First-principles data

Crystal & Functional & Remark & log10 k_f(200 °C) in s⁻¹ & log10 k_f(300 °C) in s⁻¹ & log10 k_f(400 °C) in s⁻¹ & log10 of the site-normalized backward rate constant in s⁻¹ at unit coverages, 300 °C \\
\hline
reaction SiOH* → OH* + Si* on Mo/Si-terminated tetragonal MoSi2(110) & harmonic transition-state theory on optB88-vdW//rev-vdW-DF2 & the same calculation in rev-vdW-DF2 missed its lab check on barriers; the barrier may be too low, as DFT didn't follow the whole path & 5.2 & 6.5 & 7.4 & 7.1 \\